Simulation summary

Al₂Ga₂P₃As in Amm2 by HSE06@PBE => theoretical band gap 2.08 eV
MoWSi₄ in P2 by PBEsol (remark: doubtful) => shear modulus (Hill average) 159.4 GPa, Young's modulus (Hill average) 388.0 GPa, Poisson's ratio (Hill average) 0.217, longitudinal speed of sound in a polycrystal 7.348 km/s, transverse speed of sound in a polycrystal 4.417 km/s, elastic Debye temperature 614.1 K
Pb₂GeSe₃ in P3m1, ordering with P3m1 symmetry, 33% of pairs unlike by PBEsol => density 7.711 g/cm³, lattice constant a 4.171 Å, lattice constant c 20.69 Å
PtLi₂C₂ in P3̄m1, -0.5% strain applied along the [112̄0] axis by LAK => energy relative to the unstrained cell 0.058 meV/atom, uniaxial stress, positive in tension -0.176 GPa
AlInO₃ in R32, fixed InGaO₃ cell by PBE (remark: without LO-TO splitting) => highest zone-center phonon 598 cm-1
TaFeLaKO₆ in F4̄3m by PBE => magnetic moment 0.49 μB/atom
Mg2SnSiN4 in I-4, +2% biaxial strain in the (001) plane, other dimensions held by HSE06@PBE => theoretical smallest direct gap 3.446 eV
ZnK₄P₂ in R3̄m, shear strain of +1.5% between the [0001] and [11̄00] directions by r2SCAN (remark: doubtful) => hole mass (harmonic mean over directions) 2.699 m_e
C, two-dimensional structure, -1% equibiaxial in-plane strain by r2SCAN => energy relative to the unstrained cell 7.385 meV/atom, mean in-plane stress, positive in tension -4.509 N/m
GaScAu₂S₄ in P3̄m1 by r2SCAN+D3(BJ) (remark: without LO-TO splitting) => highest zone-center phonon 442 cm-1
MnFe3 in C2/m, +4.5% uniaxial strain along [001], other dimensions held by PBE => theoretical band gap 0.00 eV
GaIn₃As₄ in P3m1 by r2SCAN => formation energy -0.37 eV/atom